Calculated properties

Task: estimate the RPBE on rescaled r2SCAN geometries result for N trapped at a vacancy of Rh in RhAl (space group Pm-3m) (remark: not checked against measurements).
Answer: log₁₀ cv for 50% N trapping at 100 °C (cv in vacancies per host atom) -29.3, log₁₀ cv for 50% N trapping at 400 °C (cv in vacancies per host atom) -16.3 and log₁₀ cv for 50% N trapping at 800 °C (cv in vacancies per host atom) -10.3

Task: estimate the transition-state theory on optB88-vdW//r2SCAN+rVV10 result for the reaction [C5H8O2]H* + RuO4 → [C5H8O2]ORuO2(OH)* at a full inhibitor layer of pivalic acid (bound by tBuCOOH + OH* → C5H9O2* + H2O; 0.7 per nm²) on SiOCH model surface of methylated a-SiO2 (2.8 Si-CH3/nm², 1.4 OH/nm²) (surface cell area 1.45 nm², p = 10 Pa) (remark: not checked against measurements; one patch of a glass that a learned potential made; the slab may have a lower form; with estimated vibrations).
Answer: log₁₀ of the net reaction rate per surface site (s⁻¹) at 150 °C, side reactions ignored -6.2, log₁₀ of the net reaction rate per surface site (s⁻¹) at 250 °C, side reactions ignored -5.0 and log₁₀ of the net reaction rate per surface site (s⁻¹) at 350 °C, side reactions ignored -4.6

Task: estimate the r2SCAN+rVV10 result for a free-standing ZrO2 slab (parent phase: monoclinic P21/c, orientation: (011), cation layers: 8) (1 substitutional (NH)_O per 38 Å² of each surface) (remark: not checked against measurements).
Answer: layer-averaged cation Bader charge (cation layer 1 from the surface, mean of top and bottom) 2.57 e, layer-averaged cation Bader charge (cation layer 2 from the surface, mean of top and bottom) 2.64 e, layer-averaged cation Bader charge (cation layer 3 from the surface, mean of top and bottom) 2.67 e and layer-averaged cation Bader charge (cation layer 4 from the surface, mean of top and bottom) 2.67 e

Task: estimate the transition-state theory on PBE0-D3(BJ) result for the gas-phase reaction NbCl5 + HF → NbFCl4 + HCl (remark: not checked against measurements; the barrier from the reactants' complex may be much higher).
Answer: log10 k_eff (s⁻¹) per molecule at 100 Pa co-reactant pressure and 200 °C 2.5, log10 k_eff (s⁻¹) per molecule at 100 Pa co-reactant pressure and 300 °C 2.6 and log10 k_eff (s⁻¹) per molecule at 100 Pa co-reactant pressure and 400 °C 2.7